vdW-DF2 gives a (0 1 0) slab of CoHfSi in Pnma (d_slab = 9.5 Å) a work function of 4.70 eV.
MS-PBEl gives In7MgSr2 in P-4m2 a density of electronic states g(E) within roughly 0.4 eV on either side of the Fermi level of 0.295 states/eV per atom.
DFT (PBEsol) predicts that Nb3W6TaMo2 in Immm has a volume of 16.1 A^3/atom.
DFT (PBEsol) gives neutral Cu_{Ir} (site 2 of 2) in Al2CuCoIr2Ti2 in P-4m2 (32-atom simulation cell) a density of electronic states g(E) within roughly 0.4 eV on either side of the Fermi level of 0.555 states/eV per atom, a spin polarization near the Fermi level of 13.45 %, a total magnetic moment per cell of 4.05 μB and a highest spin magnetic moment among all atomic sites of 1.053 μB.
EAM (force field) gives CoPdPt7 in Fmm2 an incompressibility of 287 GPa.
MACE-MPA-0 (machine-learned potential) predicts that MoVTaC2 in R3m has a volume of 11.5 A^3/atom.
N12 predicts that Al2MoWN4 in P3m1 has a calculated energy gap between occupied and unoccupied states of 0.000 eV.
DFT (PBEsol) predicts that a (1 0 1) slab of MnCaSb2 in P4/nmm (d_slab = 7.9 Å) (remark: not the ground state) has a work function of 3.91 eV.